Simulation summary

triclinic NiO10Ta2Te2 (P-1)
functional: r2SCAN+U
avg. Bader charge (Ni): 1.42 e
avg. Bader charge (Ta): 2.98 e
avg. Bader charge (Te): 2.48 e
avg. Bader charge (O): -1.23 e

double perovskite Ca2O6SbSc
functional: r²SCAN
avg. Bader charge (Ca): 1.60 e
avg. Bader charge (Sc): 2.11 e
avg. Bader charge (Sb): 3.06 e
avg. Bader charge (O): -1.40 e